{"compound": "MgNbTi2", "space_group": "P4/mmm", "method": "PBEsol", "E_f [eV per atom]": 0.08}